- H2O2* → 2 OH* on Cl-precovered Mo(110) (8.9 Cl/nm²), 1.12 nm² cell: RPBE//rev-vdW-DF2 (remark: the layer rearranges into a higher form than its reference, and a lower one may exist; the barrier may be too high, as the path starts above the reactants' lowest state; the saddle is mainly another motion than the bond's breaking) E_a,rev (from separately adsorbed products) 4.88 eV
- reaction SiH3CH3* → CH3* + SiH3* on Ni/Si-terminated NiSi(111) precovered with 1.9 dmap per nm², 1.54 nm² cell, dmap: 1-dimethylamino-2-propoxide: rev-vdW-DF2 (remark: this method missed its lab check on clean surfaces' barriers; an adsorbed state may be short-lived; the layer has a lower arrangement that the search missed; a lower path, on which other bonds change too, may exist) activation energy (E_a) relative to the adsorbed reactant state 1.76 eV